{"compound": "cubic CaF2", "system": "(Y_Ca–H_i) defect complex, charge 0, atom: F with 3 Ca at 2.26 to 2.40 Å and 1 Y at 2.28 Å, 2.3 Å from the defect", "method": "DFT (r2SCAN)", "F Bader charge q (ground state) [e]": -0.84, "change in F Bader charge relative to the perfect crystal [e]": 0.01}
{"compound": "4H-SiC", "space_group": "P63mc, #186", "system": "substitutional vanadium on the Si site paired with a H interstitial defect, 4H polytype, charge -1, spin 1/2, on the hexagonal site of Si, about Cs symmetry, nucleus: Si with 4 C at 1.87 to 1.92 Å and 1 H at 1.92 Å, 2.98 Å from the atom with the most spin, mean of 2 alike", "method": "hybrid DFT (HSE06)", "remark": "a mean over unlike nuclei or directions; the isotropic part lacks core polarization", "²⁹Si isotropic hyperfine coupling constant [MHz]": -25.8, "b(²⁹Si) (A∥ = a + 2b) [MHz]": -1.45}
{"compound": "gaseous WO2I", "system": "name: iododioxotungsten", "method": "G0W0@ωB97X-D3(BJ)//ωB97X-D3(BJ)", "remark": "not checked against measurements", "binding energy of occupied level 7, counted from the highest, with levels of like energy grouped [eV]": 13.1, "binding energy of occupied level 8, counted from the highest, with levels of like energy grouped [eV]": 13.5, "binding energy of occupied level 9, counted from the highest, with levels of like energy grouped [eV]": 13.8, "binding energy of occupied level 10, counted from the highest, with levels of like energy grouped [eV]": 14.3, "binding energy of occupied level 11, counted from the highest, with levels of like energy grouped [eV]": 14.6, "binding energy of occupied level 12, counted from the highest, with levels of like energy grouped [eV]": 21.8}
{"compound": "initially bare Ta(110), after adsorbing 9.8 Cl per nm²", "system": "removal of one surface atom as Ta(g), 0.92 nm² cell", "method": "r2SCAN+rVV10", "remark": "not checked against measurements; an upper bound", "energy required for removal at the least strongly held site found, any ligands being taken from the surface [eV]": 9.05}
{"compound": "aqueous-phase H2O2/NH3 oxidation of the Si–Si bond in a SiH(OH)2-SiH3 cluster representing silicon", "system": "3 extra explicit H2O, preassociated etchant at 1 mol/L, multistep oxidation", "method": "PBE0-D3(BJ)/SMD//B3LYP-D4", "remark": "this method missed its lab check", "maximum Gibbs energy rise from the reactants or any minimum to a later transition state at 25 °C [kJ/mol]": 42.4, "log10 of the per-bond transition state theory rate in s⁻¹ at 25 °C with 1 M preformed etchant complex": 5.4}
{"compound": "baddeleyite-type HfO2", "system": "(In_Hf–Cu_i) defect complex, charge +1, spin 1/2, about C1 symmetry, nucleus: Cu with 4 O at 1.90 to 1.93 Å, 1 In at 2.51 Å and 1 Hf at 2.58 Å, part of the defect and with the most spin", "method": "hybrid DFT (HSE06)", "remark": "transition-metal guests' couplings missed their lab check; the orbital term is left out, and may be large", "anisotropic part (A∥ − A_iso)/2 of the ⁶³Cu hyperfine interaction [MHz]": -261}
{"compound": "α-AlF3(11-20) surface", "system": "reaction Al(NMe2)3* → Al vacancy + Al(NMe2)3(g) at a top Al atom (originally bonded to 5 F), 1.39 nm² surface cell", "method": "HSE06-D3(BJ)//r2SCAN+rVV10", "remark": "not checked against measurements; a state may be metastable", "desorption energy (E_des) of the etch product [eV]": 3.17}
{"compound": "IrH(CO)4* → Ir(CO)4* + H* on Ir(111) precovered with 7.8 O/nm²", "system": "surface cell area 1.03 nm²", "method": "optB88-vdW//rev-vdW-DF2", "remark": "the same calculation in rev-vdW-DF2 missed its lab check on clean surfaces' barriers; the layer rearranges into a higher form than its reference, and a lower one may exist; an adsorbed state may be short-lived", "ETS − EIS, with the adsorbed reactant as initial state [eV]": 0.03}
{"compound": "N substituting for O near the a-Al2O3/a-InGaZn4O7 interface", "system": "2.2 Å deep in a-InGaZn4O7, measured from interface 1", "method": "TASK", "remark": "one site in one model; one charge is only metastable; the glass itself may hold the carrier; includes a wider rearrangement of the stack; the same calculation in HSE06 missed its lab check", "Fermi level above the amorphous InGaZn4O7 VBM at which charge states +4 and +3 have equal formation energy [eV]": -0.28}
{"compound": "OH-terminated α-cristobalite SiO2(101) bearing 4.9 single Si–OH groups per square nanometer", "system": "C atom (in C13H17O4Zr; bonded to H, O and 2 C; one of 2 alike) of the adsorbed product of the step O-Zr(MeCp)2(OMe)* + O3 → O-Zr(MeCp)(OMe)(MeCpO3)* (earlier: Zr(MeCp)2Me(OMe) binds at O-H and loses Me as CH4), adsorbate coverage of 0.61 per nm²", "method": "r2SCAN ΔSCF on r2SCAN+rVV10 geometries", "remark": "its lab check passed, but had no case like this; the product may have lower forms", "C 1s core ionization energy (relative to the vacuum level of the surface with no adsorbate, calibrated using one experimental peak) [eV]": 292.17}
{"compound": "amorphous phase of In-Ga-Zn-O with 2:3:1 cation stoichiometry", "system": "O atom (bonded to 2 In and 1 Ga; 3.55 Å from the defect) at an O vacancy holding one H (charge +1; as H on metal; the missing O was bonded to 2 In and 2 Ga; nearest metals Ga at 1.9 Å, Ga at 2.2 Å, In at 2.4 Å, In at 2.4 Å and Zn at 3.5 Å)", "method": "DFT (r2SCAN)", "remark": "such values missed their lab check; a learned potential made the glass", "NQCC C_Q for ¹⁷O [MHz]": 4.55, "asymmetry ηQ of the quadrupole coupling tensor": 0.31}
{"compound": "reaction Rh(MeCp)(chd)* → Rh(cyclo[C(CH2)CHCHCHCH])(chd)* + H* on Rh(111) precovered with 1.3 (MeCp) per nm²", "system": "1.57 nm² cell, chd: 1,3-cyclohexadiene", "method": "rev-vdW-DF2", "remark": "this method missed its lab check on clean surfaces' barriers; any barrier to entering the layer is left out", "apparent activation barrier, referenced to the gas-phase reactant [eV]": -0.60}
{"compound": "aluminum (111) surface with a quarter of its top-layer atoms replaced by ruthenium", "method": "DFT (PBEsol)", "remark": "the added element's arrangement is assumed", "vacuum work function [eV]": 4.2}
{"compound": "unmodified TiC (100) surface", "system": "ordered monolayer of the phosphonic acid C8H19O3P (R-PO(OH)2 → RPO3H* + ½ H2, R = octyl), molecules packed at 3.57 per nm², 1 to a cell", "method": "optB88-vdW on rev-vdW-DF2 geometries", "remark": "this kind of calculation missed its lab check; such changes were mostly too negative; noisy by about 0.05 eV", "overlayer-induced change in work function ΔW [eV]": -0.16}
{"compound": "MgZnO2 (Pmc21) with Hf replacing 12.5% of the Zn atoms, i.e. 2.6×10²¹ Hf atoms per cm³", "system": "ordered alloy, neutral dopants in a periodic supercell, undoped r2SCAN lattice parameters, without SOC", "method": "HSE06 on r2SCAN geometries", "remark": "not checked against measurements; the host is distorted throughout the cell; one dopant per cell can't show mixed charge states", "no. of free carriers per dopant (host conduction or valence band)": 0.00}
{"compound": "amorphous indium gallium oxide with an atomic In:Ga ratio of 1:1", "system": "O atom (bonded to 1 In and 2 Ga; 3.59 Å from the defect) at an O vacancy (charge +2; the missing O was bonded to 1 In and 2 Ga; nearest metals Ga at 2.2 Å, Ga at 2.3 Å, In at 2.5 Å, Ga at 2.8 Å and Ga at 3.6 Å)", "method": "DFT (r2SCAN)", "remark": "such values missed their lab check; a learned potential made the glass", "NQCC C_Q for ¹⁷O [MHz]": 5.07, "asymmetry ηQ of the quadrupole coupling tensor": 0.38}
{"compound": "P42/nmc tetragonal HfO2 containing 6.25% silicon and 6.25% titanium on the metal sites", "system": "fully relaxed, single Hf28Si2Ti2O64 SQS", "method": "hybrid DFT (HSE06)", "remark": "not checked against measurements; the tetragonal cell is distorted, and is tetragonal only on average; the cell is held, and may deform if free", "ε∞ (mean)": 4.42}
{"compound": "pristine Ru(0001) slab", "system": "band of the umbrella of CH3 bonded to N (mixed with the antisymmetric deformation of CH3 bonded to N; 2 modes per cell) at the reacting site before the step NMe2* → NMe* + CH3* (earlier: NMe2 is adsorbed alone), cell area 1.0 nm²", "method": "DFT (PBEsol)", "remark": "such values missed their lab check in r2SCAN+rVV10", "harmonic band position averaged over modes with intensities as weights [1/cm]": 1386}
{"compound": "amorphous phase of In-Ga-Zn-O with 4:1:1 cation stoichiometry", "system": "O atom (bonded to 2 In and 1 Ga; 2.92 Å from the defect) at an O vacancy holding one H (charge +1; as H on metal; the missing O was bonded to 2 In, 1 Ga and 1 Zn; nearest metals Ga at 1.6 Å, Zn at 2.1 Å, In at 2.4 Å, In at 2.5 Å and Ga at 3.2 Å)", "method": "DFT (r2SCAN)", "remark": "not checked against measurements; a learned potential made the glass; without the cell's charged background, about 0.2 eV higher per unit of positive charge; with the core hole its sign may differ", "initial-state O 1s core-level shift (CLS) from the mean O binding energy in the defect-free film [eV]": 0.19, "ΔEB(O 1s, initial state) with respect to the same site in the defect-free cell [eV]": 0.08}
{"compound": "amorphous indium zinc oxide with an atomic In:Zn ratio of 2:1", "system": "O atom (bonded to 2 In and 2 Zn; 3.91 Å from the defect) at interstitial H (charge +1; as a hydroxyl; nearest metals In at 2.6 Å, In at 2.7 Å, In at 3.0 Å, In at 3.1 Å and In at 3.1 Å)", "method": "HSE06 on r2SCAN geometries", "remark": "such values missed their lab check; a learned potential made the glass; includes a lasting rearrangement of the glass", "NQCC C_Q for ¹⁷O [MHz]": -3.26}
{"compound": "pristine copper (111) substrate", "system": "N atom (bonded to 2 C and Si, and to Cu of the surface) of intact adsorbed trimethyl(pyrrolidino)silane, adsorbate coverage of 0.67 per nm²", "method": "r2SCAN ΔSCF on r2SCAN+rVV10 geometries", "remark": "its lab check passed, but had no case like this", "N 1s core-level binding energy (CLBE, Fermi-level reference, aligned to one measured peak) [eV]": 398.57}
{"compound": "ScF3(100) slab at its fivefold-coordinated site", "system": "ligand transfer F* + AlCl(CH3)2 → CH3* + AlFCl(CH3), which hands CH3 to a top Sc atom (originally bonded to 5 F; already with 2 CH3 in place of as many F), 1.62 nm² surface cell", "method": "ωB97M-V//r2SCAN+rVV10", "remark": "r2SCAN+rVV10 missed its lab check on barriers; a lower path may exist; other bonds change too", "transition-state energy relative to the adsorbed products [eV]": 0.06}
{"compound": "dissociation of adsorbed Hf(NH3)Br2 into adsorbed Hf(NH2)Br2 and H on the Hf/N-terminated HfN(100) surface", "method": "optB88-vdW//rev-vdW-DF2", "remark": "the same calculation in rev-vdW-DF2 missed its lab check; the barrier may be too low, as DFT didn't follow the whole path", "ETS − EIS, with the adsorbed reactant as initial state [eV]": 0.63}
{"compound": "fluorinated w-ZnO(10-10) (11.9 F/nm²)", "system": "ligand transfer F* + CH3COCl → Cl* + CH3COF, which hands Cl to a top Zn atom (originally bonded to 4 F and 1 O), 1.34 nm² surface cell", "method": "RPBE//r2SCAN+rVV10", "remark": "not checked against measurements; other bonds change too; the surface is metastable, as it has a lower form", "adsorption energy before reaction (negative if bound) [eV]": -0.17}